r2SCAN+rVV10 run on PaO2I [Cmcm] finished: minimum protactinium–oxygen bond distance d_min = 2.09 Å, minimum protactinium–iodine bond distance d_min = 3.19 Å
r²SCAN run on Pb2Ir2O7 pyrochlore finished: minimum iridium–oxygen bond distance d_min = 1.99 Å, minimum lead–oxygen bond distance d_min = 2.22 Å
r²SCAN run on Ti4Fe8GeSi3 [R-3m] finished: minimum titanium–iron bond distance d_min = 2.42 Å, minimum iron–silicon bond distance d_min = 2.44 Å, minimum iron–germanium bond distance d_min = 2.47 Å
r²SCAN run on YZn [Pnma] finished: smallest zinc–zinc separation d_min = 2.79 Å, minimum yttrium–zinc bond distance d_min = 3.01 Å
r2SCAN+U run on Tl2VF6 [C2/m] finished: minimum vanadium–fluorine bond distance d_min = 1.81 Å, minimum thallium–fluorine bond distance d_min = 2.92 Å
r2SCAN+U+rVV10 run on Zn2CoCl6 [C2/c] finished: minimum zinc–chlorine bond distance d_min = 2.26 Å, minimum cobalt–chlorine bond distance d_min = 2.29 Å
r²SCAN run on BaAl2Ge2 [I4/mmm] finished: minimum aluminum–germanium bond distance d_min = 2.58 Å, minimum barium–germanium bond distance d_min = 3.50 Å
r2SCAN+U+rVV10 run on CsCoBr3 [C2/m] finished: minimum cobalt–bromine bond distance d_min = 2.37 Å, minimum cesium–bromine bond distance d_min = 3.68 Å
r²SCAN run on BaHgIn3 [I4mm] finished: minimum mercury–indium bond distance d_min = 2.81 Å, minimum barium–mercury bond distance d_min = 3.72 Å
r2SCAN+rVV10 run on ytterbium(III) selenide [Fddd] finished: minimum ytterbium–selenium bond distance d_min = 2.80 Å
r²SCAN run on TbRhZn [Pnma] finished: minimum rhodium–zinc bond distance d_min = 2.61 Å, minimum terbium–rhodium bond distance d_min = 2.90 Å
r²SCAN run on Y3Ir2CuAl3 [P-62m] finished: minimum copper–aluminum bond distance d_min = 2.62 Å, minimum iridium–aluminum bond distance d_min = 2.70 Å, minimum yttrium–copper bond distance d_min = 2.88 Å
r2SCAN+U run on U(PO4)F [Pnma] finished: minimum phosphorus–oxygen bond distance d_min = 1.52 Å, minimum uranium–oxygen bond distance d_min = 2.25 Å, minimum uranium–fluorine bond distance d_min = 2.27 Å
r2SCAN+rVV10 run on ZnGeF4 [C2/c] finished: minimum zinc–fluorine bond distance d_min = 1.90 Å, minimum germanium–fluorine bond distance d_min = 1.97 Å
r2SCAN+U run on SrCrF5 [P212121] finished: minimum chromium–fluorine bond distance d_min = 1.87 Å, minimum strontium–fluorine bond distance d_min = 2.40 Å
r2SCAN+U+rVV10 run on KBiNiBr6 [P312] finished: minimum nickel–bromine bond distance d_min = 2.58 Å, minimum bismuth–bromine bond distance d_min = 2.86 Å, minimum potassium–bromine bond distance d_min = 3.22 Å